Calculated properties

Calculations on the 12 In atoms in amorphous In-Ga-Zn oxide (In:Ga:Zn = 1:3:2) (defect-free, quenched sample 2) with r2SCAN (remark: such values missed their lab check, which had only other elements; a learned potential made the glass) yield a mean abs(C_Q) of In-115 over all sites of 208 MHz, an average absolute ¹¹⁵In NQCC (C_Q) across the 6 sites bonded to 5 O atoms of 221 MHz and an average absolute ¹¹⁵In NQCC (C_Q) across the 6 sites bonded to 6 O atoms of 194 MHz.
With HSE06 on r2SCAN geometries, we obtain for the 24 In atoms in non-crystalline InGaZnO4 formed by cooling at 270 kelvin per picosecond (defect-free, melt-quenched sample 5) (remark: such values missed their lab check, which had only other elements; a learned potential made the glass) a mean abs(C_Q) of In-115 over all sites of 227 MHz, an average absolute ¹¹⁵In NQCC (C_Q) across the 14 sites bonded to 5 O atoms of 247 MHz and an average absolute ¹¹⁵In NQCC (C_Q) across the 9 sites bonded to 6 O atoms of 186 MHz.